MgCdZnSe3 (P63mc) was studied in HSE06, where its ρ equals 4.651 g/cm³, its average distance from each atom to its closest neighbor equals 2.537 angstrom, its a-axis length equals 4.191 angstrom, its cell length c equals 20.61 angstrom and its mean distance between the selenium site and the 4 closest atoms equals 2.571 angstrom.